Computed values

Within VASP (HSE06), H/I-terminated Si(111) (H:I = 2:1, ε = +2%) is found to have an ionisation energy of 5.36 eV and an electron affinity energy of 4.33 eV.
⅔ N + ⅓ Cl on diamond (111) at −2% strain was studied in our DFT code (r2SCAN), where its ionisation energy equals 6.54 eV and its electron affinity energy equals 2.15 eV.